Calculated properties

formula; symmetry; case; functional; remark; surface energy σ [J m⁻²]
tetragonal pentamolybdenum trisilicide; I4/mcm, no. 140; (110) face; r²SCAN+rVV10; -; 2.84
Ta3Sn; Pm-3n, no. 223; (211) face; r2SCAN meta-GGA; -; 2.04
CsLaRh4Ge4; P4/nmm, no. 129; (001) face; r2SCAN meta-GGA; -; 0.33
Zr2Si2AsTe; I4/mmm, no. 139; (001) face; r2SCAN meta-GGA; -; 0.02
La2Ir3Ga; R-3m, no. 166; (0001) face; r2SCAN meta-GGA; -; 1.34
Sr3Ir4Sn4; I-43m; (110) surface; DFT (PBE); -; 0.99
Li3OI; Cmcm, no. 63; (010) face; r²SCAN+D4; -; 0.09
B2 ScRh; -; (111) face; r2SCAN meta-GGA; -; 2.01
Zn2SnS4; I-4, no. 82; (001) face; r²SCAN+rVV10; -; 0.69
Rh3In6Sn; R-3m, no. 166; (11-20) face; r2SCAN meta-GGA; -; 0.96
LaPt; Pmma, no. 51; (011) face; r²SCAN+rVV10; perhaps lowered by a distortion; 1.10
LiPt2Al; Fm-3m, no. 225; (111) face; r²SCAN+rVV10; -; 1.79
NaBaRhSi; P4/nmm, no. 129; (001) face; r²SCAN+rVV10; -; 0.36
ScTiRu2; Fm-3m, no. 225; (110) face; r²SCAN+rVV10; -; 2.64
Cs3ScAs2; Ibam; (100) surface; r²SCAN+rVV10; -; 0.20
Ca3Mg; Pm-3m, no. 221; (110) face, same orientation, cut at a different position; DFT (PBE); -; 0.57